Computed values

Compound; Symmetry; Functional; Direct absorption onset at α = 10 μm⁻¹ [eV]; Absorption coefficient at 589 nm from direct transitions [per μm]; Ideal solar cell efficiency for a 0.5 μm thick absorber with direct absorption only [%]
Tl2MnGeF6; Fm-3m; r2SCAN+U shifted to the HSE06 gap; 4.82; 0.00; 0.8